Computed values

Within LAK on r2SCAN geometries, an O atom (bonded to 3 In and 1 Zn; 3.68 Å from the defect) at interstitial H (charge +1; as a hydroxyl; nearest metals Zn at 2.3 Å, In at 2.4 Å, In at 2.6 Å, In at 2.7 Å and In at 3.5 Å) in amorphous InGaZnO_x (In/Ga/Zn molar ratio 3/2/1) (remark: such values missed their lab check; a learned potential made the glass) is found to have a nuclear quadrupole coupling constant C_Q of ¹⁷O of 2.17 MHz.
a vacancy of O at the 180° domain wall on (010) in polar orthorhombic (Pca21) HfO2 (with the tetragonal pattern kept and the polar layers in register, charge +1, defect at (0.25, 0.25, 0.25) of the non-polar parent's cell, 4-fold O site, one defect per 53 Å² of wall) was studied in HSE06 on r2SCAN+rVV10 geometries (remark: not checked against measurements; uncorrected for its images' field, which can attract the wall), where its energy of attraction between the defect and the domain wall (negative if they repel) equals 0.470 eV and its absolute value of the defect energy difference between the two domains equals 0.003 eV.
substitutional C at the O site with added H near the interface between amorphous Al2O3 and bixbyite In2O3(001) (in bixbyite In2O3, 6.2 Å from interface 1) was studied in r²SCAN (remark: one site in one model; shallow levels aren't counted; the passivant doesn't stay bonded at the defect; includes a wider rearrangement of the stack; its depth differs with its charge), where its energetically favored charge state for a Fermi energy at the top of the bixbyite In2O3 valence band equals 7 e and its equilibrium charge state (EF at the CBM of bixbyite-type In2O3) equals 3 e.
Within PW6B95-D3(BJ)//ωB97X-D3(BJ), the reactant complex of the gas-phase abstraction Rh(EtCp)(cod) + CH3 → Rh(cyclo[C(CHCH3)CHCHCHCH])(cod) + CH4 (doublet; cod: 1,5-cyclooctadiene) (remark: not checked against measurements) is found to have a relative enthalpy at 298 K (vs. separated reactants) of -3.8 kJ mol⁻¹.
Within RPBE//rev-vdW-DF2, SiBr3I/HfSi(210) (Si termination, lattice parameters b < c < a) (remark: the same calculation in rev-vdW-DF2 missed its lab check; an adsorbate has partly split; a pose with a barely broken bond is lower; some starts fell apart, so it may be short-lived) is found to have a ΔE_ads (negative for stable adsorption) of -1.16 eV and an energy of formation from HBr(g), SiH4(g), HI(g) and H2(g) of -3.71 eV.
Within r²SCAN, Re diffusion by exchange with a vacancy in hexagonal ZrB2 in P6/mmm (at a Zr lattice site with a paired Zr vacancy, rich limits bounded by the pure elements or by spontaneously forming vacancies, no competing compounds included) (remark: this method missed its lab check; may not be converged with the cell's size; diffusion in real samples may be far faster) is found to have a Q with thermal equilibrium vacancies (Zr-rich limit) of 10.10 eV and a Q with thermal equilibrium vacancies (B-rich limit) of 6.90 eV.
Within PBEsol + non-self-consistent spin-orbit coupling on rescaled r2SCAN geometries, a substrate-free layer, 0.69 nm thick, parallel to the (11-20) plane of hexagonal Os in P6_3/mmc (5-monolayer film, J ∥ [0001], 300 K) (remark: not checked against measurements) is found to have a (σ/τ)/(σ/τ)_bulk at equal constant τ of 0.310.
SiH2I2 + AlI3 → SiHI3 + AlHI2 (gas-phase ligand exchange) was studied in CCSD(T)//ωB97X-D3(BJ) (remark: not checked against measurements), where its molar reaction enthalpy ΔrH at T = 298 K equals 65.8 kJ mol⁻¹.
Within LAK on r2SCAN geometries, a Zn atom (neighbours O at 1.93, 1.96 and 2.07 Å; nearest metal Zn at 3.00 Å; 1.74 Å from the defect) at an O vacancy with one H 2.9 Å away (charge 0; as H on metal; the missing O was bonded to 1 Ga and 3 Zn; the metals nearest to the vacant site are Zn at 1.7 Å, Zn at 1.9 Å, Ga at 3.4 Å, Zn at 3.4 Å and Ga at 3.6 Å) in gallium zinc oxide (amorphous, 1 Ga per 2 Zn) (remark: not checked against measurements; a learned potential made the glass; the isotropic part lacks core polarization; this form is never the stable one in HSE06) is found to have a ⁶⁷Zn isotropic hf coupling of 280 MHz, a ⁶⁷Zn hyperfine principal value (smallest in magnitude) of 270 MHz, a principal ⁶⁷Zn hyperfine coupling constant of intermediate magnitude of 274 MHz and a largest-magnitude principal value of the ⁶⁷Zn hyperfine tensor of 296 MHz.
Within r²SCAN, Zn2SnO4 (P4122) doped with F on 1.56% of the O sites (7.7×10²⁰ cm⁻³) (periodic array of neutral dopants, site beside 3 Zn and 1 Sn, at the undoped r2SCAN lattice, site symmetry 1) (remark: not checked against measurements; another form is close in energy, and other methods may prefer it) is found to have a relative c-axis expansion expected on cell optimization of 0.239 %, an eigenstrain perpendicular to the c axis of 0.172 %, a doping-induced linear strain coefficient β (ε = βN) of 2.52 Å^3 and a computed strain-only band gap change ΔEg on doping of -0.026 eV.
a shorted capacitor of tetragonal (P4mm) PbZr0.5Ti0.5O3 (001) between TiN(001) electrodes (16 cation planes thick, ending in (Zr,Ti)O2 below and PbO above, ordered alloy, rock-salt TiN strained to fit the film, abrupt single-domain model, polarized toward the top interface, planes counted from the interface that the polarization points away from) was studied in r2SCAN+rVV10 (remark: not checked against measurements; the electrode is strained by up to 5.5%), where its local cation–anion polar displacement normal to the interface at cation plane 13 equals 0.36 Å, its local cation–anion polar displacement normal to the interface at cation plane 14 equals 0.45 Å, its local cation–anion polar displacement normal to the interface at cation plane 15 equals 0.38 Å and its local cation–anion polar displacement normal to the interface at cation plane 16 equals 0.35 Å.
Within r2SCAN+rVV10//rev-vdW-DF2, the reaction Ru(CH3)Cp(CO)2* → Ru(CH3)(CO)2* + (Cp)* on Ru(0001) precovered with 10.1 H per nm² (surface cell area 1.59 nm²) (remark: the same calculation in rev-vdW-DF2 missed its lab check on clean surfaces' barriers; the search may have missed a lower arrangement of the layer; DFT didn't follow the whole path) is found to have a transition-state energy relative to the adsorbed reactant of 0.86 eV and a transition-state level on the energy profile, with the gas-phase reactant as zero of -2.11 eV.